{"compound": "thermal ALD of ruthenium films on the Ru(0001) substrate by sequential exposures to [Ru(acac)3] and N2H4", "system": "doses: 10 Pa for 2 s then 100 Pa for 10 s, with 5 s purges, acac: acetylacetonate", "method": "a mean-field microkinetic model on rev-vdW-DF2 (worse than guessing on published processes)", "remark": "this model missed its lab check; the model has no sink for the precursor's carbon, so any that stays limits growth; self-limited growth", "net Ru deposition per ALD cycle at 300 °C [atoms/nm²]": 1.3, "net Ru deposition per ALD cycle at 400 °C [atoms/nm²]": 1.1}
{"compound": "thermal ALD of RuSi on Ru/Si-terminated CsCl-type RuSi(110) from Ru(C6H6)(chd), then SiH2I2", "system": "doses: 10 Pa for 2 s then 100 Pa for 10 s, with 5 s purges, chd: 1,3-cyclohexadiene", "method": "a mean-field microkinetic model on optB88-vdW//rev-vdW-DF2 (worse than guessing on published processes)", "remark": "this model missed its lab check; growth from the precursor alone may be false; the model has no sink for the precursor's carbon, so any that stays limits growth; some by-products' volatility is assumed; no growth of RuSi, with solid SiC favoured; that may be false, as this functional puts deposition too far uphill; the lack of growth may be false, as a ligand can't leave in the model", "net Ru deposition per ALD cycle at 200 °C [atoms/nm²]": 0.00, "net Si deposition per ALD cycle at 200 °C [atoms/nm²]": 0.00}